First-principles data

Crystal, Symmetry, System, Functional, Energy of formation [eV per atom]
potassium scandium indium bromide (KScIn2Br6), "R3, rhombohedral", R3 order with 70% unlike pairs, DFT (r2SCAN), -1.58
intermetallic BaMg2Cu3, "P4/mmm, tetragonal", -, DFT (r2SCAN), 0.09